Simulation summary

| formula | symmetry | experimental value | theory | remark | net moment [μB per atom] |
|---|---|---|---|---|---|
| Al20Cr2U | Fd-3m | - | r²SCAN | - | 0.25 |
| Heusler SnMnCu2 | - | saturation moment per atom = 1.03 μB (Heusler, 0 K) | r²SCAN | - | 1.03 |
| eta-Co3Mo3N | - | - | r2SCANh | - | 0.94 |
| V2Nb5 | I4/mmm | - | r²SCAN | - | 0.00 |
| Al2Zr9Sc | P4/mmm | - | r²SCAN | - | 0.00 |
| Ho2ZnSb4 | P-4m2 | - | r2SCAN+rVV10 | 4f moments left out | 0.00 |
| SrCo2As2O8 | I41cd | - | r2SCAN+U | - | 0.00 |
| La2InSi2 | P4/mbm | - | r2SCAN+rVV10 | - | 0.00 |
| Mo8TiSc7Ba16O48 | Fmm2 | - | r2SCAN+U | - | 0.11 |
| Nb3Ti2B6 | Cmmm | - | r²SCAN | - | 0.00 |
| AgRhCaH6 | F-43m | - | r²SCAN | - | 0.00 |
| Sc2SnS | R-3m | - | r2SCAN+rVV10 | - | 0.00 |
| NdTaO4 | C2/c | - | r2SCAN+rVV10 | 4f moments left out | 0.00 |
| Hf3Al2 | P42/mnm | - | r²SCAN | - | 0.00 |
| CrMg16Sr7P16 | C2/m | - | r2SCANh | - | 0.10 |
| Sn6Mn6Hf | P6/mmm | - | r²SCAN | - | 0.00 |
| LaNi5Ge3 | Cmcm | - | PBEsol | - | 0.00 |
| NaHf4N5 | I4/m | - | r²SCAN | - | 0.00 |
| PtLa5Se4 | I4/mmm | - | HSE06 | - | 0.00 |
| Al2Fe3Th | P6/mmm | - | r²SCAN | - | 0.00 |
| M′-TaSmO4 | - | - | r²SCAN | 4f moments left out | 0.00 |
| Sr3Al8 | Immm | - | r²SCAN | - | 0.00 |
| TaCu16Bi7O32 | C2 | - | r2SCAN+U | the magnetic order is undecided | 0.00 |
| ZnPd2Si | Cmcm | - | r²SCAN | - | 0.00 |
| ScLiCs2Cl6 | Fm-3m | - | r2SCAN+rVV10 | - | 0.00 |
| Nb4AgS8 | R3m | - | r2SCAN+rVV10 | the magnetic order is undecided | 0.14 |
| VCl3·6H2O | R-3c | - | r2SCAN+rVV10 | the magnetic order is undecided | 0.09 |
| Co4Cd | I4/m | - | r²SCAN | - | 1.53 |
| Sn7Hf8O32N | Fmmm | - | r2SCANh | - | 0.02 |
| AlInS3 | P61 | - | HSE06 | - | 0.00 |
| ZrCu | P21/m | - | r²SCAN | - | 0.00 |
| Pd3HgPbSe2 | R-3m | - | r²SCAN | - | 0.00 |